First-principles data

We ran r2SCAN+rVV10 on Na4Ac3PuS8 [R-3m] and found that its mean electron effective mass is 11.00 m_e.

When platinum disulfide [P21/c] is calculated with r2SCAN+rVV10, the elastic constant (C46) is -17.6 GPa.

When Ti2CrCoIr2Ga2 [P-4m2] is calculated with r2SCAN, the states at the Fermi level per eV per atom of its element (Ti 3d) is 0.20, the states at the Fermi level per eV per atom of its element (Cr 3d) is 0.30, the states at the Fermi level per eV per atom of its element (Co 3d) is 0.10, the states at the Fermi level per eV per atom of its element (Ir 5d) is 0.074, the states at the Fermi level per eV per atom of its element (Ga 4s) is 0.006 and the states at the Fermi level per eV per atom of its element (Ga 4p) is 0.057.

We ran r2SCAN on Ti3C2 [Fddd] and found that its mean Bader charge (Ti) is 1.39 e and its mean Bader charge (C) is -2.08 e.

When Cu4Au5Ga2 [C2/m] is calculated with r2SCAN, the unscreened plasma energy of free electrons is 6.44 eV, the least unscreened plasma energy over polarisations is 6.19 eV, the plasmonic quality −ε1/ε2 at 633 nm is 1.3, the sunlight absorbed by an opaque piece is 24 %, the daylight through a 10 nm film is 32 % and the width of hyperbolic range is 0.00 eV.

When Cs2Tl3F5 [C2/m] is calculated with r2SCAN, the distance to the next valence band is 0.21 eV.

We ran r2SCAN+rVV10 on Rb2USe3S [Immm] and found that its distance to the next valence band is 0.17 eV.

We ran r2SCAN on MoNi2Pd5 [Pbam] and found that its absorption of a small sphere in water (400 to 700 nm) is 9.9 μm²/μm³ and its absorption of a small sphere in water (700 to 1350 nm) is 2.1 μm²/μm³.

When TiVMn2 [P4/mmm] is calculated with r2SCAN, the field gradient Vzz (Ti) is -0.39 ×10²¹ V/m², the field gradient's asymmetry (Ti) is 0.00, the quadrupole coupling size (Ti) is 2.31 MHz, the highest NQR line (Ti) is 0.495 MHz, the field gradient Vzz (V) is 0.53 ×10²¹ V/m² and the field gradient's asymmetry (V) is 0.00.

When Bi14WO24 [P1] is calculated with r2SCAN shifted to the HSE06 gap + SOC, the refractive index at long wavelengths is 2.31, the electronic permittivity is 5.33, the refractive index at 589 nm is 2.42, the birefringence at long wavelengths is 0.017, the birefringence at 589 nm is 0.019 and the Abbe number is 15.

We ran r2SCAN on NaSn4(PO4)3 [R3c] and found that its electron density of states mass is 5.2 m_e, its effective density of conduction states at 300 K is 2.9e+20 per cm³, its distance to the next conduction band is 0.00 eV, its hole mass is 6.4 m_e, its hole density of states mass is 7.2 m_e and its effective density of valence states at 300 K is 4.9e+20 per cm³.

We ran r2SCAN+rVV10 on MgBeTe2 [Pmn21] and found that its mean Bader basin volume (Mg) is 7.4 Å³, its mean Bader basin volume (Be) is 3.2 Å³ and its mean Bader basin volume (Te) is 49.6 Å³.

When NiRuIr4 [Pmmm] is calculated with r2SCAN, the field gradient Vzz (Ni) is -2.92 ×10²¹ V/m², the field gradient's asymmetry (Ni) is 0.32, the quadrupole coupling size (Ni) is 11.4 MHz, the highest NQR line (Ni) is 5.81 MHz, the field gradient Vzz (Ru) is 2.34 ×10²¹ V/m² and the field gradient's asymmetry (Ru) is 0.35.

We ran r2SCAN on CaIr2O6 [P-31m] and found that its elastic constant (C11) is 238 GPa, its elastic constant (C12) is 131 GPa, its elastic constant (C13) is 73.6 GPa, its elastic constant (C33) is 103 GPa, its elastic constant (C44) is 48.3 GPa and its elastic constant (C15) is 8.5 GPa.

When Sr3Rh4As4 [Pmmm] is calculated with r2SCAN, the permittivity at 633 nm (ε1) is -0.73 and the permittivity at 633 nm (ε2) is 15.

We ran r2SCAN+U on Lu2V2O7 [P1] and found that its mean Bader basin volume (Lu) is 12.5 Å³, its mean Bader basin volume (V) is 8.0 Å³ and its mean Bader basin volume (O) is 16.0 Å³.